LAK on r2SCAN geometries run on amorphous InGaZnO4 of low density (5.24 g/cm³), Ga atom (bonded to 4 O; 3.03 Å from the defect) at an O vacancy (charge 0; the missing O was bonded to 1 Ga and 2 Zn; nearest metals Ga at 1.6 Å, Zn at 1.7 Å, Zn at 2.1 Å, Zn at 2.9 Å and Ga at 3.0 Å) (remark: such values missed their lab check; a learned potential made the glass; includes a lasting rearrangement of the glass; the sign means little, as η is near 1) finished: ⁷¹Ga QCC (C_Q) = 14.7 MHz
LAK on r2SCAN geometries run on Ga2O3 in the amorphous state, Ga atom (bonded to 4 O; 3.40 Å from the defect) at interstitial H (charge -1; as H on metal; nearest metals Ga at 1.5 Å, Ga at 2.3 Å, Ga at 3.0 Å, Ga at 3.4 Å and Ga at 3.5 Å) (remark: such values missed their lab check; a learned potential made the glass; usually not the lowest form at this charge; includes a lasting rearrangement of the glass; the sign means little, as η is near 1) finished: ⁷¹Ga QCC (C_Q) = 8.8 MHz